First-principles data

With HSE06, we obtain for P on Ge's site next to a vacancy of Si in zinc-blende SiGe (space group F-43m) (an ordered alloy, charge -1, spin 1, about C3v symmetry, nucleus: Ge with 3 Si at 2.41 to 2.43 Å, with the most spin, mean of 3 alike) (remark: the ground state is unsure; the isotropic part lacks core polarization) a principal ⁷³Ge hyperfine value (smallest in size) of -109 MHz, a principal ⁷³Ge hyperfine value (middle in size) of -109 MHz and a principal ⁷³Ge hyperfine value (largest in size) of -129 MHz.
With LAK, we obtain for B2 YRh (r2SCAN-relaxed structure) a mean Fermi velocity of 6.86 ×10⁵ m/s.
Calculations on a surface Al atom (bonded to 6 Ru and 4 Al, and to Ga of the adsorbate; 0.1 Å below the adsorbate-free surface's top heavy atom) beside intact adsorbed GaEt3 on clean RuAl(110) surface (at a coverage of 1.00/nm²) with RPBE ΔSCF on r2SCAN+rVV10 geometries (remark: its lab check passed, but had no case like this; partly dissociated, with a bond stretched by over 18%; at best metastable, as a reacted form is lower) yield a core-level Al 2p3/2 binding-energy shift (relative to the substrate's own line) of 0.18 eV.
With binary-encounter-Bethe (BEB) theory on Hartree-Fock orbitals with an ωB97M-V threshold, we obtain for gaseous MoO2Cl(OEt) (name: chloro(ethoxo)dioxomolybdenum) (remark: not checked against measurements; Hartree-Fock's electronic state may differ from DFT's) a total electron-impact ionization cross section at 12 eV of 0.0576 Å², a total electron-impact ionization cross section at 15 eV of 0.713 Å², a total electron-impact ionization cross section at 20 eV of 3.52 Å², a total electron-impact ionization cross section at 30 eV of 8.40 Å², a total electron-impact ionization cross section at 50 eV of 13.1 Å² and a total electron-impact ionization cross section at 70 eV of 14.6 Å².
With a mean-field microkinetic model on rev-vdW-DF2 (worse than guessing on published processes), we obtain for Mo(PF₃)₆/SiH₂Cl₂ thermal ALD of Mo₃Si (Mo(PF₃)₆ dosed first) on Si-terminated Mo₃Si(110) (doses: 10 Pa for 2 s then 100 Pa for 10 s, with 5 s purges) (remark: this model missed its lab check; no growth of Mo3Si; that may be false, as this functional puts deposition too far uphill) a net Mo growth per cycle (400 °C) of 0.00 atoms/nm² and a net Si growth per cycle (400 °C) of 0.00 atoms/nm².
Calculations on gaseous IrCl(NH2)⁺ (triplet, cation of: amidochloroiridium) with B2GP-PLYP-D3(BJ)//ωB97X-D3(BJ) (remark: the singlet is spin-contaminated, so the true gap is probably about twice this) yield an electronic energy of the singlet relative to the triplet of 0.28 eV.
Calculations on the reaction Al-O + HCl → Al-Cl + H-O of one molecule with one Al-O bond in Al₂O₃ (amorphous) (one representative bond, d(Al–O) = 1.77 Å, forming ∠Al–O–Al = 130° and 134°, attacked Al bound to 5 O, leaving O to 3 Al) with PBE0-D3(BJ) on r2SCAN+rVV10 geometries (remark: a learned potential made the glass; the molecule falls apart with no barrier; the attacked bond doesn't fully break) yield a computed gap of the cell at Γ (in the product) of 5.71 eV.
With r2SCAN, we obtain for a Zn atom (bonded to 4 O at 1.94 to 2.05 Å) in amorphous InGaZnO4 of low density (5.24 g/cm³) (defect-free, quenched sample 1) (remark: such values missed their lab check; a learned potential made the glass) a quadrupole coupling C_Q of ⁶⁷Zn of 20.5 MHz and a field-gradient asymmetry η of 0.53.
With r2SCAN+rVV10, we obtain for PH₃ on clean Mo(110) (0.89 intact molecules per nm²) (remark: at best metastable, as a reacted form is lower in r2SCAN+rVV10) a net Bader charge on the adsorbate of -0.18 e and a work function change on adsorption of -0.26 eV.
With transition-state theory with Eckart tunneling on PW6B95-D3(BJ)//ωB97X-D3(BJ), we obtain for the vapor-phase conversion of IrF₆ to Ir((CH₃)₃CNH)F₅ by protonolysis with (CH₃)₃CNH₂ (byproduct HF) (remark: the same calculation in ωB97M-V missed its lab check on rates; needs a change of spin, so may be far slower; strong spin-orbit coupling is left out) a log10 of the rate constant in cm³ molecule⁻¹ s⁻¹ (100 °C, quartet path, high-pressure limit) of -19.4, a log10 of the rate constant in cm³ molecule⁻¹ s⁻¹ (200 °C, quartet path, high-pressure limit) of -18.1, a log10 of the rate constant in cm³ molecule⁻¹ s⁻¹ (300 °C, quartet path, high-pressure limit) of -17.2 and a log10 of the rate constant in cm³ molecule⁻¹ s⁻¹ (400 °C, quartet path, high-pressure limit) of -16.5.
Calculations on the Si + Ge system (two neutral atoms in free space) (lowest state found, impact parameter b = 0, vs. Ecm) with scalar-relativistic r2SCAN (remark: not checked against measurements) yield a distance of closest approach (at 1 eV) of 1.672 Å, a distance of closest approach (at 3 eV) of 1.587 Å, a distance of closest approach (at 10 eV) of 1.415 Å, a distance of closest approach (at 30 eV) of 1.187 Å, a distance of closest approach (at 100 eV) of 0.909 Å and a distance of closest approach (at 300 eV) of 0.693 Å.
Calculations on the F interstitial (Fᵢ) in monoclinic HfO₂ (space group P2₁/c) (N↑ − N↓ equivalent to 2 μB at q = +1 and 1 μB at q = 0, higher-lying local minimum at q = 0) with r2SCAN (remark: the same atoms are lower as another defect; one charge would lose its carrier to a band) yield a mass-weighted displacement ΔQ between the charge states (+1/0) of 3.14 amu^½ Å and a largest displacement of an atom between the charge states (+1/0) of 0.32 Å.
With r2SCAN+rVV10, we obtain for the reaction O-[C3H9Si]* + Si2Cl6 → O-Si(SiCl3)Cl2* + [C3H9Si]Cl at a full inhibitor layer of (dimethylamino)trimethylsilane (bound by SiMe3(NMe2) + H* → SiC3H9* + C2H7N; 0.7 per nm²) on methylated amorphous SiO2 (a model of SiOCH), with 2.8 Si-CH3 and 1.4 OH per nm² (1.45 nm² cell) (remark: not checked against measurements; an unconfirmed saddle; one patch of a glass that a learned potential made; the slab may have a lower form) a transition-state energy (relative to the separated reactants) of 1.95 eV and an activation barrier (from the adsorbed state) of 2.45 eV.
Calculations on the etch step (*N)2(*NH)SiF + H2S(g) → (*N)2SiF(SH)···*NH2 (H2S adding across the Si-N back bond (to *NH)) on NH₂/NH-terminated β-Si₃N₄(0001) (6.0 NH₂/nm², 6.0 NH/nm²) (in-plane cell area of 1.50 nm²) with HSE06-D3(BJ)//r2SCAN+rVV10 with a CCSD(T) cluster correction (remark: r2SCAN+rVV10 missed its lab check on barriers) yield an activation barrier (from the adsorbed state) of 1.51 eV, a transition-state energy (relative to the separated reactants) of 1.20 eV, a reverse barrier (from an intermediate) of 0.78 eV and an overall barrier (largest rise from any state to a later one) of 1.51 eV.
With RPBE on r2SCAN geometries, we obtain for vacancy-mediated migration of Sn in tetragonal WSi₂ (space group I4/mmm) (Si sublattice, paired with V_Si, rich limits at the elemental references or the onset of spontaneous vacancy formation, other compounds not considered) (remark: the same calculation in r2SCAN missed its lab check; may not be converged with the cell's size; diffusion in real samples may be far faster) an activation energy of diffusion with equilibrium vacancies (W-rich) of 1.68 eV and an activation energy of diffusion with equilibrium vacancies (Si-rich) of 2.14 eV.
With RPBE, we obtain for Mn substituting for Ni at the coincidence interface of NiAl(110) with O-terminated α-quartz SiO2(0001) (one solute atom per 1.74 nm², matched at 15:8 surface cells, rotated by 30°, SiO2 strained by 2.9% and 0.8%) (remark: the same calculation in r2SCAN missed its lab check; an idealized interface, with no sites tried inside the SiO2; the partner has distorted; the conductor would break within itself first; the fracture surfaces are metastable; the bare oxygen-rich face may have a lower form) a Rice-Wang change in the work of separation per solute atom (negative if embrittling) (solute on the NiAl fracture surface) of -0.32 eV.
Calculations on Zn and Si co-doped wurtzite AlN (12.5% and 12.5% of cation sites, respectively) (zero stress, single Al₃₆Zn₆Si₆N₄₈ SQS, lowest-energy unconstrained switching path found, 48 f.u. reversed) with HSE06 on r2SCAN+rVV10 geometries (remark: not checked against measurements) yield a switching barrier of 79.4 meV per formula unit.
With r2SCAN, we obtain for the Ni interstitial (Niᵢ) in tetragonal ZrO₂ (remark: this charge state isn't settled) a Bader charge of the Ni atom (defect charge +4) of 1.45 e.
With ωB97M-V//r2SCAN+rVV10, we obtain for the etch reaction GaF3(s) + 3 CH4(g) → Ga(CH3)3(g) + 3 HF(g) of GaF₃ bulk phase (space group R-3c) (remark: only r2SCAN+rVV10 has a lab check's verdict) an overall reaction energy per atom removed of 5.56 eV.
With r2SCAN, we obtain for a regular C-C bond with added H near the interface of SiO2 on the polar faces of 4H-SiC (model 4) (d = 1.1 Å into 4H-SiC, interface 1: SiO₂/Si-face 4H-SiC(0001)) (remark: one site in one model; the passivant doesn't stay bonded at the defect; this method missed its lab check) a O-H bond length (charge state +1) of 1.008 Å, a harmonic O-H stretch wavenumber (charge state +1) of 2914 cm-1, an anharmonic O-H stretch wavenumber (charge state +1) of 2494 cm-1, a harmonic O-D stretch wavenumber (charge state +1) of 2121 cm-1 and an anharmonic O-D stretch wavenumber (charge state +1) of 1905 cm-1.
With r2SCAN-D4//ωB97X-D3(BJ), we obtain for gaseous Hf(OiPr)⁺ (singlet, cation of: isopropoxohafnium) an electronic energy of the triplet relative to the singlet of 0.24 eV.
Calculations on Ba- and W-codoped o-ZrO₂ (Pca2₁), Ba at 6.25% and W at 6.25% of the cation sublattice (zero external stress, random alloy modelled by one Zr₂₈Ba₂W₂O₆₄ SQS) with r2SCAN+rVV10 yield a mean Born effective charge of Ba of 2.91 e, a mean Born effective charge of Zr of 5.41 e, a mean Born effective charge of W of 6.73 e and a mean Born effective charge of O of -2.67 e.
Calculations on (cyclopentadienyl)tris(dimethylamido)hafnium adsorbed on a full inhibitor layer of butylamine (bound by BuNH2 → C4H10N* + ½ H2; 6.1 per nm²), less one molecule per cell, on clean Cu(111) (1.48 nm² periodic slab, gas held at 10 Pa) with transition-state theory on r2SCAN+rVV10 (remark: not checked against measurements; with estimated vibrations) yield a log10 of the equilibrium fractional coverage by the intact molecule, ignoring reactions (250 °C) of -10.7.
With ωB97M-V//ωB97X-D3(BJ), we obtain for the gas-phase ligand exchange RhCl(PF3)2 + Al(CH3)3 → Rh(CH3)(PF3)2 + Al(CH3)2Cl a Eckart tunneling factor at the highest transition state (100 °C) of 1, a Eckart tunneling factor at the highest transition state (200 °C) of 1, a Eckart tunneling factor at the highest transition state (300 °C) of 1 and a Eckart tunneling factor at the highest transition state (400 °C) of 1.
With transition-state theory on rev-vdW-DF2//r2SCAN+rVV10, we obtain for the reaction Ge2H6(g) → GeH3* + GeH3* (dissociative adsorption) at the two atoms of one dimer (bare Si and bare Si) on H-terminated Si₀.₂₅Ge₀.₇₅(001)-(2×1) apart from the reaction site (surface supercell of 2.51 nm²) (remark: r2SCAN+rVV10 missed its lab check on barriers; a lower path may exist; one random arrangement of the alloy) a log10 of the rate of crossing the barrier in s⁻¹ (from the gas at 1 Torr, per free site, 300 °C) of 0.1, a log10 of the rate of crossing the barrier in s⁻¹ (from the gas at 1 Torr, per free site, 400 °C) of 0.3, a log10 of the rate of crossing the barrier in s⁻¹ (from the gas at 1 Torr, per free site, 500 °C) of 0.5, a log10 of the rate constant of crossing the barrier in s⁻¹ (from the adsorbed state, 300 °C) of 7.2, a log10 of the rate constant of crossing the barrier in s⁻¹ (from the adsorbed state, 400 °C) of 8.0 and a log10 of the rate constant of crossing the barrier in s⁻¹ (from the adsorbed state, 500 °C) of 8.5.
Calculations on the gas-phase reaction SnMe3Et → SnMe2Et + Me with a collision-limit estimate on PBE0-D3(BJ) (remark: not checked against measurements) yield a log10 of an upper bound on the high-pressure rate constant in s⁻¹ (200 °C) of -13.0, a log10 of an upper bound on the high-pressure rate constant in s⁻¹ (300 °C) of -7.6 and a log10 of an upper bound on the high-pressure rate constant in s⁻¹ (400 °C) of -3.7.
Calculations on the gas-phase ion-pair formation e⁻ + IrOBr → IrO⁺ + Br⁻ + e⁻ with ωB97M-V//ωB97X-D3(BJ) (remark: not checked against measurements) yield a thermochemical threshold energy at 0 K of 9.44 eV.
Calculations on a-In-Ga-Zn-O (In:Ga:Zn = 4:1:1) containing an H_i defect (structure 5, 174 atoms per cell) with DD-PBE0 + transition-state theory with r2SCAN prefactors (remark: a learned potential made the glass; the activation energy is too high, to judge by measurements) yield a log10 of the defect's diffusivity in cm²/s (charge +1, at 100 °C) of -19.7, a log10 of the defect's diffusivity in cm²/s (charge +1, at 200 °C) of -16.1, a log10 of the defect's diffusivity in cm²/s (charge +1, at 300 °C) of -13.7 and a log10 of the defect's diffusivity in cm²/s (charge +1, at 400 °C) of -11.9.
With r2SCAN, we obtain for P on the C site paired with the H interstitial (P_{C}–Hᵢ) in 4H-SiC (polytype 4H, defect charge 0, C position with 4-fold Si coordination at 1.89 Å) (remark: such values missed their lab check; the frozen core may make Si's shifts 10 to 20% too large) an initial-state Si 2p binding-energy shift from the perfect crystal (one atom 0.3 Å from the defect's centre) of -0.41 eV, an initial-state Si 2p binding-energy shift from the perfect crystal (mean over 2 atoms 3.0 Å from the defect's centre) of -0.12 eV, an initial-state Si 2p binding-energy shift from the perfect crystal (one atom 3.1 Å from the defect's centre) of -0.04 eV, an initial-state Si 2p binding-energy shift from the perfect crystal (mean over 2 atoms 3.3 Å from the defect's centre) of 0.03 eV, an initial-state Si 2p binding-energy shift from the perfect crystal (one atom 3.4 Å from the defect's centre) of 0.07 eV and an initial-state Si 2p binding-energy shift from the perfect crystal (one atom 4.3 Å from the defect's centre) of -0.04 eV.
With rev-vdW-DF2//PBE0-D3(BJ), we obtain for the gas-phase reaction Al(EtCp) → Al(CH3) + cyclo[C(CH2)CHCHCHCH] (remark: not checked against measurements) a reaction enthalpy at 298 K of 241.0 kJ/mol.
With r2SCAN+rVV10, we obtain for an F atom (in FS; bonded to S) of reacted SF4 (split into FS (on Co and Si) and 3 × F (on Si)) on uncovered (111) face of CoSi₂ with a terminal silicon–cobalt–silicon trilayer (at a coverage of 0.91/nm²) (remark: other products may be lower) a bond length F-S of 1.65 Å and a height above the adsorbate-free surface's top heavy atom of 2.3 Å.
Calculations on the reaction [C2H3O2]* + Ru(tmm)(CO)3 → [C2H3O2]Ru(tmm)(CO)2* + CO (Ru(tmm)(CO)3 = tricarbonyl(trimethylenemethane)ruthenium) at a full inhibitor layer of acetic acid (bound by AcOH + OH* → C2H3O2* + H2O; 5.6 per nm²), less one molecule per cell, on Cu₂O(100) with bridging OH at an areal density of 5.6/nm², standing in for copper's native oxide (supercell area of 1.43 nm²) with HSE06-D3(BJ)//r2SCAN+rVV10 (remark: not checked against measurements) yield a reaction energy (from the separated reactants to the adsorbed products) of 0.90 eV and a reaction energy (from the separated reactants to the separated products) of 1.01 eV.